TASK gives interstitial H near the interface of SiO2 on Si(111) (5.2 Å into the amorphous SiO2 from interface 1, bonded to 1 H at charge +1, bonded to 1 H at charge -1) (remark: one site in one model; shallow levels aren't counted; its rebonding leaves an atom further out short of a bond; the defect moves or rebonds away from this site) a stable charge with the Fermi level at the VBM of Si of 0.00 e and a stable charge with the Fermi level at the CBM of Si of -1 e.

r²SCAN predicts that interstitial H near the interface of HfSiO4 on Si(001) (7.9 Å into the Si from interface 2, the lower (001) face of Si against HfSiO4, bonded to 2 Si at charge +1, bonded to 1 Si at charge -1) (remark: one site in one model; shallow levels aren't counted) has a stable charge with the Fermi level at the VBM of Si of 1 e and a stable charge with the Fermi level at the CBM of Si of -1 e.